Computed values

## 70.1SiO2–19.5K2O–10.4P2O5 glass (mol%)
r2SCAN+rVV10 results
remark: a learned potential made the glass; this method failed its lab check; its conductivities tend to be low
κ_AF(300 K): 0.562 W m-1 K-1
thermal diffusivity coefficient at 300 K: 0.333 mm²/s

## amorphous Ta55Hf27Zr10Nb8 oxide
r2SCAN+rVV10 results
remark: a learned potential made the glass; this method failed its lab check; its conductivities tend to be low
κ_AF(300 K): 0.714 W m-1 K-1
thermal diffusivity coefficient at 300 K: 0.314 mm²/s

## 90SiO2–10CaO glass (mol%)
r2SCAN+rVV10 results
remark: a learned potential made the glass; the cells have voids; this method failed its lab check; its conductivities tend to be low
κ_AF(300 K): 0.906 W m-1 K-1
thermal diffusivity coefficient at 300 K: 0.532 mm²/s

## Ge31Te48Se21 glass
r2SCAN+rVV10 results
remark: a learned potential made the glass; this method failed its lab check; its conductivities tend to be low
κ_AF(300 K): 0.125 W m-1 K-1
thermal diffusivity coefficient at 300 K: 0.105 mm²/s